DFT results

## WC [P-6m2, No. 187], Mo hopping between interstitial positions
r²SCAN results
remark: not checked against measurements
migration barrier within the (001) plane: 2.10 eV
upper bound on the migration barrier for three-dimensional diffusion: 3.55 eV
dissolution energy of Mo at the rate-limiting saddle point (reference: bulk molybdenum): 13.51 eV

## gaseous ZrClBr, name: bromochlorozirconium
binary-encounter-Bethe (BEB) theory on Hartree-Fock orbitals with an ωB97M-V threshold results
remark: not checked against measurements; its ionization threshold is unsure; Hartree-Fock's electronic state may differ from DFT's
⟨σ_ion v⟩ for Maxwellian electrons at kT_e = 2 eV: 7e-16 m³/s
⟨σ_ion v⟩ for Maxwellian electrons at kT_e = 3 eV: 4.4e-15 m³/s
⟨σ_ion v⟩ for Maxwellian electrons at kT_e = 5 eV: 2.3e-14 m³/s
⟨σ_ion v⟩ for Maxwellian electrons at kT_e = 10 eV: 1e-13 m³/s

## Al3Sc [Pm-3m, No. 221], point defect Al_i
r²SCAN + defect scattering theory results
remark: not checked against measurements
residual resistivity per atomic percent in the dilute limit: 9.68 μΩ cm per at.%

## reaction Mo(CH3C(CH2)(CH3)N)((CH3)3CN)(N(CH3)2)2* → Mo((CH3)3CN)(N(CH3)2)2* + CH3C(CH2)(CH3)N* on Mo(321)
r²SCAN+rVV10//rev-vdW-DF2 results
remark: the same calculation in rev-vdW-DF2 missed its lab check
activation energy (Ea) relative to the adsorbed reactant state: 0.96 eV

## fcc Ir [Fm-3m], Re on Ir's site next to a vacancy of Ir, in the lowest form on its migration path
GGA-PBEsol results
remark: a rival form or path lies close; this method missed its lab check
lowest principal elastic dipole moment (positive sign: defect expands the lattice): -12.1 eV
P2, elastic dipole tensor eigenvalue with P1 ≤ P2 ≤ P3 (positive for expansion): -12.1 eV
P1 (elastic dipole principal values ordered P1 ≥ P2 ≥ P3, positive for dilatation of the crystal): -12.0 eV

## an adatom of In on free-standing monolayer 2H-MoSe2
rev-vdW-DF2 results
remark: such values missed their lab check
charge-state transition level (+/0) referenced to the VBM: 1.10 eV
charge-state transition level (+/0) under the CBM: 0.40 eV
(+1/0) charge transition level relative to the vacuum level: -4.44 eV
charge-state transition level (0/-) referenced to the VBM: 1.78 eV
charge-state transition level (0/-) under the CBM: -0.29 eV
(0/-1) charge transition level relative to the vacuum level: -3.75 eV

## Ru(dmbd)(CO) adsorbed on Ru(10-15), dmbd: 2,3-dimethylbutadiene
r²SCAN+rVV10//rev-vdW-DF2 results
remark: the same calculation in rev-vdW-DF2 missed its lab check
formation energy referenced to solid Ru and gas-phase CH4, H2O and H2: 4.34 eV

## HfCl4 on amorphous Al2O3 with fluorine at 7.2 per nm², coverage 0.90 per nm², reacted: split into HfCl3 (on F and O) and Cl (on Al), 1 Hf-Cl bond opened
r²SCAN+rVV10 results
remark: not checked against measurements; one small patch, and a learned potential made the glass; the surface is metastable, as it has a lower form; other products may be lower
ΔE_ads, reactive, from the gas phase (exothermic < 0): -1.91 eV

## InGaZnO4 quenched into the amorphous state at 3 K ps⁻¹, O atom (bonded to 2 In, 1 Ga and 1 Zn at 1.95 to 2.29 Å), melt-quench model no. 7, without defects
HSE06 on r²SCAN geometries results
remark: such values missed their lab check; a learned potential made the glass
¹⁷O quadrupolar coupling constant C_Q: -1.86 MHz

## wurtzite-type AlN with magnesium substituted on 12.5% and titanium on 12.5% of the cation sites, cell and ions relaxed to zero stress, single Al36Mg6Ti6N48 SQS cell
r²SCAN+rVV10 results
remark: not checked against measurements
unit-cell parameter a: 3.169 Å
c-axis lattice parameter: 4.984 Å

## ZrO2:Ti (6.25 cat%) in the monoclinic P21/c phase, in-plane lattice fixed to the polar phase's (001) plane at -3% biaxial strain, most stable orientation of this phase, one Zr30Ti2O64 special quasirandom structure
r²SCAN results
remark: not checked against measurements
ΔE relative to the polar Pca2_1 film: -47.9 meV per formula unit

## surface decomposition of N(CH3)2* to CH3NCH2* + H* on the Al termination of Al3Ti(110)
harmonic transition-state theory on optB88-vdW//rev-vdW-DF2 results
remark: the same calculation in rev-vdW-DF2 missed its lab check on barriers
log10 of the forward rate constant in s⁻¹ at 200 °C: 0.6
log10 of the forward rate constant in s⁻¹ at 300 °C: 2.8
log10 of the forward rate constant in s⁻¹ at 400 °C: 4.3
log10(k_rev/s⁻¹) at 300 °C, per site at unit coverages: 9.2

## TiSi2 [Fddd, No. 70], La diffusion via vacancies, replacing silicon, with a silicon-site vacancy as its partner, axes labelled in order of increasing length a, b, c
optB86b-vdW on r²SCAN geometries results
remark: not checked against measurements; activation energies built on it missed their lab check
migration barrier in all three dimensions: 2.08 eV
highest saddle-point energy for solute jumps, relative to the most stable solute–vacancy pair: 1.39 eV

## the reaction CH3CNCH3* → CH3CNCH2* + H* on Ni/Si-terminated NiSi(111)
optB88-vdW//rev-vdW-DF2 results
remark: the same calculation in rev-vdW-DF2 missed its lab check; the surface itself rearranges
activation energy (Ea) relative to the adsorbed reactant state: 1.42 eV

## CH3CHCH(ads) on Si-terminated MoSi2(112), tetragonal phase
optB88-vdW//rev-vdW-DF2 results
remark: the same calculation in rev-vdW-DF2 missed its lab check
formation energy w.r.t. CH4(g) + H2(g): 2.08 eV

## SiO2 (amorphous, low density), reaction Si-O + H2O → Si-OH + H-O of one molecule with one Si-O bond, a single typical 1.63 Å bond between the attacked Si (bound to 4 O) and the leaving O (bound to 2 Si, bond angle 127°)
rev-vdW-DF2 on r²SCAN+rVV10 geometries results
remark: barely checked against measurements; the glass is a bond-switching model; probably about 0.2 eV too low, to judge by coupled cluster on molecules
energy of the activated complex relative to the free gas and the bare glass: 1.42 eV
activation energy relative to the molecule's lowest-energy state next to the bond: 1.85 eV